Computed values

| formula | space group | theory | result |
|---|---|---|---|
| hafnium silicon telluride (HfSiTe) | P4/nmm | rev-vdW-DF2 | formation energy from the elements -0.72 eV per atom |
| perovskite cesium cadmium fluoride | - | DD-r²SCANH with spin-orbit coupling | calculated E$_{g}$ 8.25 eV |
| WNbKO$_{6}$ | P3 | r²SCAN | e$_{33}$,max 0.07 C/m²; maximum longitudinal piezoelectric strain coefficient 1.5 pC/N; highest longitudinal piezoelectric g constant 14.2 mV m/N; maximum shear-mode piezoelectric charge coefficient 3.1 pC/N; d$_{h}$ 0.7 pC/N; largest squared coupling factor of the longitudinal thickness mode 0.1 % |
| K2MnCl4 | I-42m | r²SCAN+U | V/N 41.1 Å3/atom |